First-principles data

Within HSE06, C on O's site next to Ga on Al's site in alpha-Al2O3 (R-3c) (charge +1, spin 1/2, about C1 symmetry) (remark: this charge is never the stable one) is found to have a spin population summed over all Al atoms of 0.07 electrons, a spin population summed over all C atoms of 0.66 electrons, a spin population summed over all Ga atoms of 0.03 electrons and a spin population summed over all O atoms of 0.23 electrons.

A complex of Ga incorporated on the Al sublattice and C incorporated on the N sublattice in AlN (+1 charge state, S = 1, near-C1 symmetry) was studied in PBEsol on HSE06 geometries, where its spin population summed over all Al atoms equals 0.20 electrons, its spin population summed over all C atoms equals 1.04 electrons, its spin population summed over all Ga atoms equals 0.03 electrons and its spin population summed over all N atoms equals 0.74 electrons.